Calculated properties

Task: estimate the DFT-PBEsol result for La2MnSb4 [P-4m2] (+3.6% shear strain between [100] and [001]).
Answer: D(E) averaged from about 0.4 eV below to about 0.4 eV above EF 0.485 states/eV per atom, largest single-site spin moment (m_max) 3.179 Bohr magnetons, elastic strain energy 3.291 meV per atom and shearing stress 1.108 GPa

Q: What does DFT-PBEsol give for In₄SSeTe₂ [Fmm2] ((010) in-plane biaxial strain of +2%, no out-of-plane cell relaxation)?
A: The elastic strain energy is 3.994 meV per atom and the mean in-plane stress (negative in compression) is 1.298 GPa.